First-principles data

Task: estimate the LDA result for monoclinic Al<sub>2</sub>Ga<sub>3</sub>Mn<sub>5</sub> (C2/m, No. 12) (FM) (remark: doubtful: it includes the strain energy of another functional's geometry).
Answer: formation energy from the elements -0.2 eV per atom

Task: estimate the MACE-MPA-0 (machine-learned potential) result for orthorhombic Ni<sub>2</sub>Pd<sub>3</sub>Co (Amm2, No. 38).
Answer: formation energy from the elements 0.1 eV per atom